DFT results

* Zr6ON3 in R3: MS1 (remark: doubtful: it includes the strain energy of another functional's geometry) enthalpy of mixing ΔH_mix from the R3̄c end members Zr₃O₂ and Zr₃N₂ -14.63 meV atom⁻¹
* Zr₆O₃N in #146: MS1 (remark: doubtful: it includes the strain energy of another functional's geometry) enthalpy of mixing ΔH_mix from the R3̄c end members Zr₃O₂ and Zr₃N₂ -10.03 meV atom⁻¹